Simulation summary

Compound; Symmetry; Functional; Remark; Result
SnPtCe; F-43m, cubic; r2SCAN; -; B_0 103 GPa
NbOF(21-30); P63mc, hexagonal; r2SCAN+rVV10; -; surface energy γ 1.3 J/m²
FeAl3O6; R3; r2SCAN+U; the magnetic order is undecided; "largest atomic magnetic moment 3.95 Bohr magnetons; μ_0M 0.65 T; min(E_non-FM) − E_FM 0.0 meV per magnetic atom"
Sn2BaO5; Pbam, orthorhombic; HSE06; -; cell volume per atom 15 Å³ per atom
CaThTa2O8; C2; r2SCAN; -; "modulus of rigidity 66 GPa; E-modulus 171 GPa"
TiCdDy6O12; Cm, monoclinic; r2SCAN; -; B_0 129 GPa
V2Ti3O6; C2/m, monoclinic; r2SCAN; -; calculated bandgap energy 0.0 eV
HfPtO4; Pnma, orthorhombic; HSE06; -; calculated lowest direct bandgap 3.60 eV